At the PBEsol on r2SCAN geometries level, ruthenium diffusing interstitially in titanium (P63/mmc, #194) (remark: not checked against measurements) shows a transition-state solution energy of Ru, highest saddle, vs. elemental bulk Ru of 1.19 eV.
According to optB86b-vdW on r2SCAN geometries, iridium diffusing interstitially in hafnium (P63/mmc, #194) (remark: not checked against measurements; a lower path may be missing) has a transition-state solution energy of Ir, highest saddle, vs. elemental bulk Ir of 1.32 eV.